| compound | symmetry | system | theory | remark | result |
|---|---|---|---|---|---|
| cubic ordered Ga$_{0.75}$Al$_{0.25}$P | P$\bar{4}$3m | sodium at the gallium position, an ordered alloy | r²SCAN with HSE06 band edges | not converged with the cell's size; may be too deep; a charge may not be stable | transition level above valence band (+1/0) 0.07 eV; transition level below conduction band (+1/0) 2.21 eV |
| cubic ordered InAs$_{0.25}$P$_{0.75}$ | P$\bar{4}$3m | nickel interstitial, an ordered alloy | r²SCAN+rVV10 with HSE06 band edges | a lower state may be missing; less sure for a partly filled d or f shell | transition level above valence band (+1/0) 0.55 eV; transition level below conduction band (+1/0) 0.59 eV |
| 2H-AlN | - | sulfur–vacancy complex (S$_\text{N}$–Vac$_\text{Al}$), in its lowest form at each charge | DFT-HSE06 | not checked against measurements | transition level above valence band (0/-1) 2.05 eV; pressure coefficient of the transition level's height above the valence band (0/-1) 2 meV/GPa; pressure coefficient of the transition level's depth below the conduction band (0/-1) 42 meV/GPa |
| tetragonal GeO$_{2}$ | - | cobalt at the germanium position, net spin 0 μB at charge -1 and 1 μB at charge -2, in a metastable form at charge -2 | HISS | a lower electronic state was found; this method missed its lab check | transition level above valence band (-1/-2) 4.05 eV; transition level below conduction band (-1/-2) 0.99 eV |
| monoclinic O$_{2}$Zr | - | gold at the zirconium position, net spin 1 μB at charge -2 and 0 μB at charge -3, in a metastable form at charge -2 | DFT-HSE06 | it has rearranged away from the named sites | transition level above valence band (-2/-3) 2.93 eV; transition level below conduction band (-2/-3) 2.36 eV |
| cubic O$_{3}$Y$_{2}$ | Ia$\bar{3}$ | zirconium–zirconium complex (Zr$_\text{Y}$–Zr$_\text{Y}$), in its lowest form at each charge | DFT-HSE06 | its two charges lie on unlike sites or axes; not checked against measurements | transition level above valence band (0/-1) 5.43 eV; pressure coefficient of the transition level's height above the valence band (0/-1) 24 meV/GPa; pressure coefficient of the transition level's depth below the conduction band (0/-1) 5 meV/GPa |
| wurtzite GaN | P6$_{3}$mc | magnesium–vacancy complex (Mg$_\text{Ga}$–Vac$_\text{N}$), net spin 1 μB at charge +1 and 0 μB at charge 0 | DFT-HSE06 | one charge is never the lowest (negative U) | transition level above valence band (+1/0) 0.79 eV; transition level below conduction band (+1/0) 2.43 eV |
| α-Al2O3 | R-3c | Li on Al's site, net spin 0 μB at charge 0 and 1 μB at charge -1 | HISS | this method missed its lab check | transition level above valence band (0/-1) 1.72 eV; transition level below conduction band (0/-1) 7.73 eV |
| Al$_{2}$MgO$_{4}$ spinel | - | potassium at the aluminum position | DD-RSH-CAM | the host's gap may be too wide | transition level above valence band (+2/+1) 1.69 eV; transition level below conduction band (+2/+1) 7.55 eV; transition level above valence band (+1/0) 2.35 eV; transition level below conduction band (+1/0) 6.88 eV; transition level above valence band (0/-1) 3.23 eV; transition level below conduction band (0/-1) 6.00 eV |
| 4H-SiC | P63mc | B on Si's site next to Ga on Si's site, in its lowest form at each charge | DD-r²SCAN | the pair may not be bound; not checked against measurements | transition level above valence band (-1/-2) 1.21 eV; pressure coefficient of the transition level's height above the valence band (-1/-2) 3 meV/GPa; pressure coefficient of the transition level's depth below the conduction band (-1/-2) 0 meV/GPa |
| bixbyite Dy$_{2}$O$_{3}$ | - | selenium at the oxygen position | DD-RSH-CAM | a charge may not be stable; the host's gap may be too wide; 4f levels left out | transition level above valence band (-1/-2) 6.66 eV; transition level below conduction band (-1/-2) 0.06 eV |
| zinc blende CdTe | F$\bar{4}$3m | germanium at the tellurium position | DD-RSH-CAM | spin-orbit coupling matters here, and is left out | transition level above valence band (+2/0) 0.62 eV; transition level below conduction band (+2/0) 1.34 eV; transition level above valence band (0/-1) 0.96 eV; transition level below conduction band (0/-1) 1.00 eV; transition level above valence band (-1/-2) 1.52 eV; transition level below conduction band (-1/-2) 0.44 eV |
| paratellurite (O$_{2}$Te) | - | potassium at the tellurium position | DFT-HSE06 | the host's gap may be too narrow | transition level above valence band (+1/-1) 1.22 eV; transition level below conduction band (+1/-1) 2.97 eV; transition level above valence band (-1/-3) 1.47 eV; transition level below conduction band (-1/-3) 2.72 eV |
| rhombohedral perovskite AlLaO$_{3}$ | - | arsenic interstitial | G₀W₀@r²SCAN + r²SCAN relaxation energies | a lower state may be missing; the guest may have taken a host atom's site; r2SCAN misplaces the host's 4f levels; an unsure finite-size correction; the host's gap may be too narrow; not converged with the cell's size; not checked against measurements | transition level above valence band (+5/+3) 1.69 eV |
| BN | F-43m | interstitial Ar | G₀W₀@r²SCAN + r²SCAN relaxation energies | the carriers may be the host's own; a lower state may be missing; the host's gap may be too narrow; not converged with the cell's size; not checked against measurements | transition level above valence band (+1/0) 3.58 eV; transition level above valence band (0/-2) 5.43 eV |
| orthorhombic Bi$_{2}$O$_{9}$SrTa$_{2}$ | Cmc2$_{1}$ | ruthenium at the bismuth position | DFT-HSE06 | less sure for a partly filled d or f shell; the host's gap is unsure | transition level above valence band (+4/+3) 0.79 eV; transition level below conduction band (+4/+3) 2.96 eV; transition level above valence band (+3/+2) 1.39 eV; transition level below conduction band (+3/+2) 2.37 eV; transition level above valence band (+2/+1) 1.72 eV; transition level below conduction band (+2/+1) 2.04 eV |